Calculated properties

PBEsol with a finer k-mesh on r2SCAN+rVV10 geometries gives a shorted capacitor of polar (Pca21) Hf0.5Zr0.5O2 (001) on Ti-ended TiN(111) and under W(110) (8 cation planes thick, ordered alloy, rock-salt TiN and bcc W strained to fit the film, abrupt single-domain model, polarization counted from cubic fluorite, polarized toward the top interface) (remark: the same calculation in HSE06 missed its lab check) an electron barrier height for polarization directed away from the interface of 0.92 eV, a Schottky barrier for electrons Φ_Bn (P toward the contact) of 1.63 eV, a Schottky barrier for holes Φ_Bp (P away from the contact) of 3.14 eV and an E_F − E_V at the interface that the polarisation points towards of 2.43 eV.